First-principles data

Task: estimate the r2SCAN+U shifted to the HSE06 gap result for hexagonal BaFe4O7 [P63/m].
Answer: ordinary index no at 589 nm (E ⊥ c) 2.20 and nc(589 nm) 2.15

Q: What does r2SCAN with spin–orbit coupling give for BaBPO5 [P3121]?
A: The valence-band spin splitting Δv is 0.00 meV and the spin splitting of the conduction band is 0.00 meV.

Q: What does r²SCAN give for tetragonal SrMg2AuZn [I4mm]?
A: The real dielectric function ε1(633 nm) is -13 and the Im(ε) at 633 nm is 10.

Task: estimate the r²SCAN result for orthorhombic TiNi2Ga2 [Pmmn].
Answer: number of electrons in occupied 4p states per Ga atom 2.4 and barycentre of the filled part of the Ga 4p band referenced to the Fermi energy -3.34 eV

Q: What does HSE give for triclinic Ce3Cd2As6 [P-1]?
A: The calculated band gap is 0.0 eV.

Q: What does r²SCAN give for rhombohedral YMn4S8 [R-3m]?
A: The ρλ along the worst axis is 51.5 ×10⁻¹⁶ Ω m² and the charge-current spin polarization Pj is 90 %.

Task: estimate the r²SCAN result for monoclinic La3NiC4 [C2/m].
Answer: σ_abs/V for a small spherical nanoparticle in water at λ = 400–700 nm 26 μm²/μm³ and σ_abs/V for a small spherical nanoparticle in water at λ = 700–1350 nm 6.7 μm²/μm³

Task: estimate the r²SCAN result for orthorhombic Mg2PtZn [Pmmn].
Answer: shortest Mg–Zn bond length 2.69 angstrom and shortest Mg–Pt bond length 2.78 angstrom